{"formula": "AlZr3N2", "sg": "P63/mmc", "xc": "HSE06", "calculated band gap [eV]": 0.00}
{"formula": "CoAs2", "sg": "P2_1/c", "experiment": "band gap 0.35 eV (thermal gap, approximate)", "xc": "HSE06", "calculated band gap [eV]": 0.28}
{"formula": "Cu31Si4Cl", "sg": "Pmm2", "case": "spin polarisation off", "xc": "r2SCAN", "calculated band gap [eV]": 0.00}
{"formula": "RhSi29N40", "sg": "Pm", "xc": "HSE06", "calculated band gap [eV]": 1.72}